Ta2Te3 in C2/m, +1% biaxial strain in the (001) plane by MS0 → calculated band gap 0.00 eV
V2Mn4GeSi in P4/mmm, P4/mmm order with 33% unlike pairs by RPA@PBEsol (remark: doubtful: it includes the strain energy of another functional's geometry) → energy relative to the P4/mmm order with 100% unlike pairs 134.6 meV/atom
Ga5B2N5P2 in R3m by SevenNet-l3i5 (machine-learned potential) (remark: doubtful: it includes the strain energy of another functional's geometry) → energy of formation 0.10 eV/atom
SrIn3 in Pm-3m by DFT (r2SCAN) → volume 28.2 Å³/atom